Calculations on BaHfN2 (space group No. 122) with GGA-PBEsol yield a Debye temperature ΘD from the average sound velocity of 252.9 K.

Calculations on Zn2Cd2Se3Te (space group No. 6) with SG4 yield a Debye temperature ΘD from the average sound velocity of 197.9 K.

Calculations on Sr2AgAuO4 (space group No. 12) with CAM-B3LYP yield a Debye temperature ΘD from the average sound velocity of 303.4 K.

Calculations on ordered Cd0.2Zn0.8S (space group No. 160) with GGA-PBEsol yield a Debye temperature ΘD from the average sound velocity of 317.9 K.